DFT results

amorphous Al$_{2}$Ti$_{2}$O$_{7}$ deposited on 1L WS$_{2}$ / r2SCAN with hybrid band edges (remark: a learned potential made the glass; this method failed its lab check) / electron barrier: 0.71 eV / hole barrier: 2.771 eV
ScGe in contact with BeTe(001) / r2SCAN with HSE06 band edges (remark: this method failed its lab check) / electron barrier: 1.08 eV / hole barrier: 1.33 eV
Nb$_{2}$Se$_{3}$ in contact with Si(100) / r2SCAN with HSE06 band edges (remark: this method failed its lab check) / electron barrier: 0.46 eV / hole barrier: 0.66 eV
PtSn2 on SiGe(110) / r2SCAN with HSE06 band edges (remark: this method failed its lab check) / electron barrier: 0.79 eV / hole barrier: 0.24 eV
hexagonal AuSn(10$\bar{1}$0)/tetragonal ZnSnAs$_{2}$(110) interface / r2SCAN+rVV10 with HSE06 band edges (remark: this method failed a lab check: a barrier's change between two metals on one substrate) / electron barrier: 0.25 eV / hole barrier: 0.39 eV
tetragonal TiAlN$_{2}$(001) [rock salt (100)]/cubic Ho$_{2}$O$_{3}$(110) interface / r2SCAN+rVV10 with HSE06 band edges (remark: this method failed a lab check: a barrier's change between two metals on one substrate; 4f levels left out) / electron barrier: 0.29 eV / hole barrier: 5.24 eV
Mo$_{3}$P in contact with Ge(110) / r2SCAN with HSE06 band edges (remark: this method failed its lab check) / electron barrier: 0.67 eV / hole barrier: -0.01 eV
RuAl(110) deposited on Si$_{2}$N$_{2}$O(110) / r2SCAN+rVV10 with HSE06 band edges / electron barrier: 4.08 eV
YPt3 on InGaAs2(110) / r2SCAN with HSE06 band edges (remark: this method failed its lab check) / electron barrier: 0.06 eV / hole barrier: 0.46 eV
Pm-3m PrMg(111) on P-6m2 InSe(0001) / r2SCAN+rVV10 with HSE06 band edges (remark: this method failed a lab check: a barrier's change between two metals on one substrate; 4f levels left out) / electron barrier: 0.53 eV / hole barrier: 0.57 eV
Ta5Si3 on GaN(0001) / r2SCAN with HSE06 band edges (remark: this method failed its lab check) / electron barrier: 1.07 eV / hole barrier: 2.09 eV
ZrIr$_{2}$ in contact with AlGaN$_{2}$(000$\bar{1}$) / r2SCAN with HSE06 band edges (remark: this method failed its lab check) / electron barrier: 1.80 eV / hole barrier: 2.39 eV